Calculated properties

Co2ZrSi2 (I4/mmm), In replacing Co, x_In = 25% / WC / density of states N(E) averaged over approximately EF ± 0.4 eV: 0.551 states/eV per atom
(1 0 1) Sc5RhGa4 surface (P4/mmm), film thickness 12.9 Å / GAM / E_vac − EF: 3.27 eV
(0 1 0) Ti2Nb2In surface (C2/m), film thickness 11.1 Å / HSE12s / density of states N(E) averaged over approximately EF ± 0.2 eV: 0.960 states/eV per atom
SrPdAuGa2 (Cmme), Cd replacing Pd, 1 out of 6 / DFT (PBEsol) / length of lattice vector a: 6.214 Å / b-axis length: 6.185 Å / length of lattice vector c: 10.64 Å / mean distance between the dopant and its 4 nearest neighbours: 2.655 Å / ΔV_atom/V_atom: 1.221 %
Fe3AlInSi3 (P-1) / DFT (r2SCAN) / ΔEf: -0.11 eV/atom
Ga7AlP2As6 (R3m), Si replacing Ga (site 6 of 7), 1 out of 21 / DFT (PBEsol) (remark: doubtful: it relaxed to a cell whose proportions differ from the given one's by over 8%) / substitution energy: 1.33 eV
CaTa3O8 (Cm) / MACE-MPA-0 (machine-learned potential) / ΔEf: -3.02 eV/atom
Ti10TaNb (C2/m) / hybrid DFT (HSE06) / computed band-gap energy: 0.00 eV
Ca6Mg5Al (C2/m) / DFT (PBEsol) / density of states N(E) averaged over approximately EF ± 0.4 eV: 0.747 states/eV per atom
(1 0 0) MoCo3 surface (Pmmn), film thickness 8.0 Å / WC / magnetic moment per atom: 0.48 Bohr magnetons per atom
Sr2Au2Sb (Immm) / r2SCAN+SOC / ΔEf: -0.88 eV/atom
Hf3In4 (P4/mbm), Nb replacing Hf (10-fold site), 1 out of 12 / DFT (r2SCAN) / length of lattice vector a: 10.24 Å / length of lattice vector c: 3.094 Å / mean distance between the dopant and its 10 nearest neighbours: 3.026 Å / ΔV_atom/V_atom: -0.231 %
Rb2CaNiF6 (Fm-3m), Ga replacing Ni, 1 out of 4 / r2SCAN+rVV10 / total spin magnetic moment of the cell: 5 μ_B / maximum local spin moment: 1.515 μ_B
MgCuP (P63mc), (11-20) surface, 11.8 Å film / hybrid DFT (HSE06) (remark: doubtful: the cells may differ in a second way, such as a distortion that only some of them made, so their differences needn't come from the stated change) / computed direct band gap: 1.345 eV
MnSn4Te5 (I4) / DFT (PBEsol) (remark: not the ground state) / computed energy separation between the highest filled and lowest empty states: 0.000 eV
(1 1 1) Ba2Sr6Au surface (Fm-3m), film thickness 14.1 Å / PET-OMat-S (machine-learned potential) / surface energy σ: 0.18 J m⁻²
(1 0 0) PuSbTe surface (P4/nmm), film thickness 4.3 Å / DFT (r2SCAN) / maximum local spin moment: 4.891 μ_B
MgZn2O3 (Pmn21), (010) surface, 9.6 Å film / hybrid DFT (HSE06) / E_vac − E_CBM: 3.03 eV
SrZnOTe (P63mc) / SevenNet-0 (machine-learned potential) / incompressibility: 48 GPa
D022 VAl3 (I4/mmm), Rh replacing vanadium, 1 out of 9 / BEEF-vdW (remark: doubtful: it includes the strain energy of another functional's geometry) / substitution energy: -0.54 eV
FeRhCu2 (I-4m2), (100) surface, 5.5 Å film / DFT (PBEsol) / surface energy σ: 2.31 J m⁻²
WB, slab cut parallel to the (100) plane, ca. 10 Å thick, outermost tungsten exchanged for molybdenum / SG4 / density of states N(E) averaged over approximately EF ± 0.2 eV: 0.500 states/eV per atom
(0 0 1) Fe2Al surface (I41/amd), film thickness 22.3 Å / DFT (PBEsol) / computed band-gap energy: 0.00 eV
H8CdCuO4Cl4 (P-1) / DFT (PBEsol) / maximum local spin moment: 0.581 μ_B
Hf3Ta2Ge3 (P63/mcm), neutral Ta vacancy, 32 atoms per supercell / DFT (r2SCAN) / average outward displacement of the defect's nearest neighbors: -0.046 Å / greatest distance moved by any host atom: 0.070 Å
Ba2PtAl (R3m) / DFT-LDA (remark: doubtful) / mean carrier speed at the Fermi energy: 2.603 10⁵ m/s
Ge2Sb4STe7 (Pm), nanosheet, thickness 1 layer / HSE12s+SOC (remark: doubtful) / valence band maximum below the vacuum level: 5.69 eV
NiIn3 (P42/mnm), Pb replacing In (6-fold site), 1 out of 24 / PET-OMat-S (machine-learned potential) / substitution energy: 0.42 eV
(1 1 0) TaWSi4 surface (P4/mmm), film thickness 4.6 Å / MS0 (remark: doubtful: it includes the strain energy of another functional's geometry) / surface energy σ: 2.34 J m⁻²
HfZrTi2S4Se4 (C2/m) / rev-vdW-DF2 / density of states N(E) averaged over approximately EF ± 0.4 eV: 0.360 states/eV per atom / energy relative to the composition-weighted average of HfTiS2Se2 and ZrTiS2Se2 in their P-3m1 forms: 0.241 meV/atom
(1 0 0) ScMnSi surface (P4/nmm), film thickness 3.7 Å / hybrid DFT (HSE06) (remark: doubtful) / E_vac − EF: 3.24 eV
ZnSnSb2 (I-42d), Pd replacing Zn, 1 out of 10 / DFT (r2SCAN) / computed energy separation between the highest filled and lowest empty states: 0.000 eV